Simulation summary

Task: estimate the MACE-MPA-0 (machine-learned potential) result for a substitutional arsenic impurity at the selenium site (next to 1 Cd, 1 Mg and 2 Zn) in CdMgSe4Zn2 (space group No. 8) (1 in every 16 substituted).
Answer: substitution energy E_sub 1.51 eV

Task: estimate the LDA result for Ir4Ni5 (space group No. 139).
Answer: density of electronic states g(E) within roughly 0.2 eV on either side of the Fermi level 1.595 states/eV per atom

Q: What does HSE give for a neutral hafnium antisite on the zirconium site in CHfTeZr (space group No. 186) (cell size N_atoms = 32)?
A: The density of electronic states g(E) within roughly 0.4 eV on either side of the Fermi level is 0.217 states/eV per atom.

Q: What does HSE give for In2Se8Zn5 (space group No. 119)?
A: The a-axis lattice constant is 8.102 angstrom, the unit-cell edge length c is 11.50 angstrom, the mass per unit volume is 5.227 g cm⁻³, the average nearest-neighbour interatomic distance is 2.466 angstrom and the average distance from Se to its 3 nearest neighbors is 2.498 angstrom.

Q: What does RS-DDH give for a substitutional yttrium impurity at the thorium site in FeH6Th (space group No. 166) (1 in every 4 substituted)?
A: The calculated maximum bandgap in the neighbourhood of the Fermi energy is 1.158 eV, the calculated highest occupied to lowest unoccupied eigenvalue gap is 0.000 eV, the total magnetic moment per cell is 1 μ_B and the maximum local spin moment is 0.458 μ_B.

Q: What does r²SCAN give for a neutral Ag-on-Bi antisite (site 1 of 2) in LiAgBi2Se4 (space group P2/m) (32-atom cell, from the pure elements)?
A: The formation enthalpy is 1.37 eV.

Q: What does r²SCAN give for Au3Cu (space group No. 194)?
A: The heat of formation is -0.02 eV/atom.
Experiment gives Au3Cu (phase not stated) a formation enthalpy of -16.1 kJ/mol, or -0.0417 eV/atom (298 K).

Task: estimate the GGA-PBEsol result for Pd2Pt7 (space group No. 162).
Answer: heat of formation -0.02 eV/atom

Q: What does GGA-PBEsol give for Hf2N5NbZr2 (space group No. 107) (remark: without LO-TO splitting)?
A: The highest phonon wavenumber at q = 0 (without LO–TO splitting) is 600 cm⁻¹.

Task: estimate the GGA-PBEsol result for MoTa2Ti6(11-20) surface (space group No. 147) (slab thickness = 7.8 Å).
Answer: E_vac − E_F 3.65 eV

Task: estimate the r²SCAN+rVV10 result for Fe7Co (space group I4/mmm).
Answer: density of electronic states g(E) within roughly 0.4 eV on either side of the Fermi level 0.619 states/eV per atom, spin polarization around the Fermi energy -54.39 % and maximum local spin moment 2.813 μ_B

Q: What does r²SCAN give for W2VSnS8 (space group Imm2)?
A: The density of electronic states g(E) within roughly 0.4 eV on either side of the Fermi level is 0.206 states/eV per atom, the spin polarization around the Fermi energy is 34.42 % and the maximum local spin moment is 1.240 μ_B.